DFT results

[r²SCAN] YNbSe₄ (yttrium niobium selenide) (I4₁/a) (remark: without LO-TO splitting): highest Γ-point phonon frequency = 298 cm⁻¹
[r²SCAN] BeAg₂TiSe₄ (beryllium silver titanium selenide) (I4̄2m), at the lattice parameters of BeAg₂TiS₄ (remark: without LO-TO splitting): highest Γ-point phonon frequency = 544 cm⁻¹
[r²SCAN] potassium trithioantimonate(III) (K₃SbS₃) (R3m) (remark: without LO-TO splitting): highest Γ-point phonon frequency = 341 cm⁻¹
[r²SCAN] Ba₂IrZnO₆ (barium iridium zinc oxide) (Fm3̄m), (001) in-plane biaxial strain of +2%, no out-of-plane cell relaxation (remark: not the ground state; without LO-TO splitting): highest Γ-point phonon frequency = 701 cm⁻¹
[PBEsol] SrZn2O3 (Immm) (remark: without LO-TO splitting): highest Γ-point phonon frequency = 581 cm⁻¹
[PBEsol] NaBiSSe (R3m) (remark: without LO-TO splitting): highest Γ-point phonon frequency = 223 cm⁻¹
[PET-OMat-S (machine-learned potential)] Be2CdS2Se (Cmc21) (remark: without LO-TO splitting): highest Γ-point phonon frequency = 543 cm⁻¹
[PET-OMat-S (machine-learned potential)] L12 trinickel aluminide, under uniaxial strain of -1% in the [001] direction (remark: without LO-TO splitting): highest Γ-point phonon frequency = 335 cm⁻¹
[HSE06] Ba₂Ta₂O₇ (barium tantalum oxide) (Imma), at the lattice parameters of Ba₂Bi₂O₇ (remark: without LO-TO splitting): highest Γ-point phonon frequency = 773 cm⁻¹
[PBEsol] SnZn₃SSe₃ (Pmm2) (remark: without LO-TO splitting): highest Γ-point phonon frequency = 289 cm⁻¹
[PBEsol] SrCaNCl (R3m) (remark: without LO-TO splitting): highest Γ-point phonon frequency = 411 cm⁻¹
[HSE06] Fe2Co3Sn (P-3m1), on the lattice of Fe2Co3Ge (remark: without LO-TO splitting): highest Γ-point phonon frequency = 339 cm⁻¹